First-principles data

Formula & Symmetry & System & Functional & Remark & Result \\
\hline
amorphous InGaZnO4 & - & O atom (of a hydroxyl; neighbours Zn at 1.97 Å (which has 4 O), Zn at 2.10 Å (5 O), In at 2.18 Å (6 O); H at 0.993 Å; 0.99 Å from the defect) at interstitial H (charge -1; as a hydroxyl; nearest metals Zn at 2.4 Å, Zn at 2.5 Å, Zn at 2.6 Å, In at 2.6 Å and Ga at 2.8 Å) & LAK ΔSCF on r²SCAN geometries & a learned potential made the glass; it may ionize in a larger cell; metals trap two of the electrons, and in HSE06 such forms are almost never as stable as charge +1; without the cell's charged background, about 0.2 eV higher per unit of positive charge & O 1s core-level shift (CLS) from the mean O binding energy in the pristine film 1.54 eV \\
single F-for-O substitution in an amorphous oxide with cation composition In:Ga:Zn = 3:1:2 & - & mean value over the sites & HSE06 & a learned potential made the glass; not checked against measurements; the sites that gave a value needn't be typical & reaction energy ΔE for V_O (charge 0) + ½F₂ → filled site (charge +1) with E_F at the conduction band minimum (negative if favourable) -4.36 eV; reaction energy ΔE for V_O (charge +2) + ½F₂ → filled site (charge +1) with E_F at the conduction band minimum (negative if favourable) -4.27 eV \\
perovskite compound CaZrO₃ & - & single-domain (001) film, 0% biaxial epitaxial strain, Pnma, a_pc ≤ b_pc, at 0 K and constant strain & LDA & not checked against measurements & relative permittivity normal to the film between −1 and +1 MV/cm 27.9; induced polarization along the film normal at E = 1 MV/cm 2.38 μC/cm2; stored energy density at an out-of-plane field of 1 MV/cm 1.19 J/cm³ \\
perovskite compound SrZrO₃ & - & epitaxial (001) film, in-plane biaxial strain of 0%, orthorhombic Pnma, pseudocubic cell with a ≤ b & PBEsol & not checked against measurements & lattice parameter a 4.089 Å; b 4.089 Å; lattice constant c 4.092 Å; volume per f.u. 68.43 Å^3; average bond angle at anions shared by neighboring octahedra 155.0 °; maximum deviation of the cell angles from 90° 0.6 ° \\
thiophene adsorbed on bare Co(0001) & - & not dissociated, surface concentration 1.19E14 cm-2 & r²SCAN+rVV10 & at best metastable, as a reacted form is lower in r2SCAN+rVV10 & shortest adsorbate–surface C–Co distance 1.99 Å; shortest adsorbate–surface S–Co distance 2.25 Å; largest Δr(S–C) upon adsorption 0.082 Å; largest change in C-C bond length on adsorption 0.070 Å \\
acetic acid adsorbed on bare wurtzite ZnO(10-10) & - & coverage 0.75 per nm², reacted: split into C2H3O2 (on Zn) and H (on O), 1 O-H bond opened & r²SCAN+rVV10 & not checked against measurements & adsorption energy with surface reaction, referenced to the gas-phase molecule (exothermic negative) -2.39 eV \\
gas-phase dissociative electron attachment e⁻ + SiH2(nBu) → SiH2⁻ + nBu & - & - & B2GP-PLYP-D3(BJ)//ωB97X-D3(BJ) & not checked against measurements & thermochemical threshold at 0 K 1.62 eV \\
wurtzite-type GaN with calcium substituted on 4.17% and hafnium on 4.17% of the cation sites & - & fully relaxed, single Ga₄₄Ca₂Hf₂N₄₈ SQS & r²SCAN+rVV10 & - & mean atomic charge of Ga from Bader analysis 1.66 e; mean atomic charge of Ca from Bader analysis 1.45 e; mean atomic charge of Hf from Bader analysis 2.34 e; mean atomic charge of N from Bader analysis -1.68 e \\
perovskite PbZrO3 & - & stress-free, space group R3c, pseudocubic axes a ≤ b ≤ c, single domain at 0 K and fixed strain & LDA & not checked against measurements; the cell is polar, so this may be a frozen ferroelectric's response & differential permittivity along c averaged over fields from −1 to +1 MV/cm 69.0; induced polarization P_ind at E = 1 MV/cm (along c, stiffer polarity) 5.19 μC/cm2; energy storage density at 1 MV/cm in the stiffer direction along the c axis 2.50 J/cm³; field-induced polarisation along c at 1 MV/cm, softer sense 6.86 μC/cm2; dielectric energy storage density at 1 MV/cm along the more polarizable of the +c and −c directions 3.61 J/cm³ \\
RuAl & Pm-3m & in shear on (123) along [-1-11], other stresses relaxed & r²SCAN & past the first instability in r2SCAN & ΔV/V_0 at shear strain γ = 21% 1.7 %; ΔV/V_0 at shear strain γ = 24.5% 2.2 %; ΔV/V_0 at shear strain γ = 26.2% 2.4 %; ΔV/V_0 at shear strain γ = 28% 2.7 % \\
the reaction Ni(iPr-dad)2(g) + 2 SiH3CH3(g) → NiSi2(s) + iPr-dad(g) + 5/3 CH3CHCH2(g) + CH2CCH2(g) + 2 HCN(g) + 6 H2(g) & - & iPr-dad: 1,4-diisopropyl-1,4-diazabutadiene & r²SCAN+rVV10//rev-vdW-DF2 & this method missed its lab check, putting depositions too far uphill & E_elec(products) − E_elec(reactants) 7.22 eV; Gibbs free energy change at 200 °C for gaseous reactants and products each at 1 bar 0.13 eV; Gibbs free energy change at 300 °C for gaseous reactants and products each at 1 bar -1.12 eV; Gibbs free energy change at 400 °C for gaseous reactants and products each at 1 bar -2.38 eV \\
Y₂Ni₃Si₅ & Ibam & at the r2SCAN equilibrium geometry, lattice constants ordered c < a < b & r²SCAN+SOC & - & ballistic conductance per unit area across the (111) plane 0.333 ×10¹⁵ S/m² \\
rutile SnO2 & P42/mnm & N on O's site next to N on O's site, in its lowest form at each charge & DD-r²SCAN & the supercell may bias an open shell's anisotropy; not checked against measurements & lowest of the three principal elastic dipole components, charge -1, Fermi level pinned to the VBM (positive = lattice dilation) 7.6 eV; median eigenvalue of P_ij for q = -1 and E_F = E_v (positive = lattice expansion) 9.3 eV; most positive principal value of the elastic dipole tensor for charge state -1, Fermi level pinned at the VBM (positive for an expansive defect) 9.6 eV \\
chlorinated monoclinic HfO2(-111), with 9.2 Cl per nm² & - & reaction HfH2* + Cl* + H2(g) → HfH3* + HCl(g) at a top Hf atom (originally bonded to 4 O and 3 Cl), 1.31 nm² cell & ωB97M-V//r²SCAN+rVV10 & not checked against measurements; includes the strain of a crowded layer; may include a rearrangement of the surface & reaction energy of ligand uptake 0.12 eV \\
CH₃CHCH(ads) → CH₂CHCH(ads) + H(ads) on Si-terminated CoSi₂(111) & - & - & RPBE//rev-vdW-DF2 & - & transition-state energy relative to the adsorbed reactant 1.29 eV \\
wz-AlN with Hf and compensating vacancies on 6.25% and 2.08% of the cation lattice sites, respectively & - & (0001) film, ε_xx = ε_yy = +2%, single SQS cell (Al₄₄Hf₃N₄₈), single ferroelectric domain & PBEsol & not checked against measurements & stress-form piezoelectric constant (e33) 2.38 C m⁻²; stress-form piezoelectric constant (e31) -0.52 C m⁻²; stress-form piezoelectric constant (e15) -0.21 C m⁻²; e31,f -1.59 C m⁻² \\
zinc-blende BP & F-43m & Cr on B's site, charge +1, 2 unpaired electrons & PBEsol (partly with r²SCAN force constants) + T-matrix & not checked against measurements; leaves out scattering by the defect's spin or reorientation; from a small supercell, whose images affect the defect strongly & phonon frequency at the scattering resonance 3.7 THz \\
Y₃Ni₆Al₂ & Im-3m & relaxed using the r2SCAN functional & r²SCAN + Boltzmann transport with a constant relaxation time & this method missed its lab check on Hall coefficients for a constant mean free path; the mean Hall coefficient's sign depends on the scattering that is assumed & initial slope dρ_H/dB of the ordinary Hall resistivity at 295 K (negative if electron-like) -0.751 ×10⁻¹⁰ m³/C \\
a-InZnO (In:Zn = 2:1) & - & O atom (bonded to 4 In; 3.28 Å from the defect) at interstitial H (charge -1; as H on metal; nearest metals In at 1.9 Å, In at 1.9 Å, In at 3.0 Å, In at 3.1 Å and In at 3.4 Å) & LAK on r²SCAN geometries & such values missed their lab check; a learned potential made the glass; the structure isn't a minimum in HSE06; usually not the lowest form at this charge & C_Q(¹⁷O) 2.56 MHz \\
step in which adsorbed CH₂CCHC and adsorbed O react to give adsorbed CHCCHC and adsorbed OH on Ir(111) & - & - & harmonic transition-state theory on optB88-vdW//rev-vdW-DF2 & the same calculation in rev-vdW-DF2 missed its lab check on barriers; a much lower path may exist & log10 of the forward rate constant in s⁻¹ at 200 °C, per site at unit coverages -2.1; log10 of the forward rate constant in s⁻¹ at 300 °C, per site at unit coverages 0.6; log10 of the forward rate constant in s⁻¹ at 400 °C, per site at unit coverages 2.5; log₁₀(k_−1/s⁻¹), reverse step, per site with θ = 1 for each reacting adsorbate, T = 300 °C 4.6 \\
hafnon (HfSiO₄) & - & nearest-neighbor Hᵢ–Hᵢ pair, charge -2, C2 symmetry, local vibrational mode: the 2nd highest of 4, shared by the defect's H and H & RPBE at r²SCAN's lattice & - & wave number within the harmonic approximation 1993 cm^-1 \\
Cu & Fm-3m & ledge along [1-12] on the (110)-oriented surface, non-reconstructed, one atomic layer in height & r²SCAN+rVV10 on rescaled PBEsol geometries & this method missed its lab check; not converged with the slab's thickness or the k-mesh; sensitive to numerical error, as the lowest step costs so little & ratio of this step's formation energy per unit length to that of the step along [1-10] 6.61 \\
gaseous Be(OH)2 & - & name: dihydroxoberyllium & binary-encounter-Bethe (BEB) theory on Hartree-Fock orbitals with an ωB97M-V threshold & not checked against measurements & Maxwellian electron-impact ionization rate coefficient at T_e = 2 eV 5.9e-17 m³/s; Maxwellian electron-impact ionization rate coefficient at T_e = 3 eV 6.3e-16 m³/s; Maxwellian electron-impact ionization rate coefficient at T_e = 5 eV 5.1e-15 m³/s; Maxwellian electron-impact ionization rate coefficient at T_e = 10 eV 3.1e-14 m³/s \\
calcium-doped tetragonal HfO₂ (space group P42/nmc) with Ca on 3.12% of its cation sites and compensating vacancies on 1.56% of its O sites & - & Hf₃₁CaO₆₃ SQS supercell, one configuration, matched to the polar phase's (001) plane at -2% biaxial strain, own lowest-energy orientation & r²SCAN & the same calculation in r2SCAN+rVV10 missed its lab check & energy above the polar Pca2_1 film 60.7 meV per formula unit \\